First-principles data

Ag<sub>5</sub>Sn (space group R32); rev-vdW-DF2; V/N 18.7 Å³/atom
Ba4Cu8Te5Se3 (space group Pm); MACE-MPA-0 (machine-learned potential); V/N 25.1 Å³/atom
Ag<sub>3</sub>Au<sub>4</sub>CuO<sub>8</sub> (space group Pm); rev-vdW-DF2; V/N 14.4 Å³/atom
Hf<sub>3</sub>Mo<sub>4</sub>TiV<sub>6</sub> (space group Cm); HSE06; V/N 15.8 Å³/atom
Ni<sub>6</sub>PtZn<sub>2</sub> (space group C2/m); MACE-MPA-0 (machine-learned potential); V/N 12.0 Å³/atom
N<sub>4</sub>TaW<sub>3</sub> (space group P-6m2); PBEsol; V/N 10.2 Å³/atom
Ge<sub>4</sub>NbTa<sub>2</sub>V<sub>3</sub> (space group Amm2); r2SCAN; V/N 15.3 Å³/atom
C<sub>2</sub>Ge<sub>2</sub>Si<sub>3</sub>Sn (space group P3m1); PBEsol; V/N 16.9 Å³/atom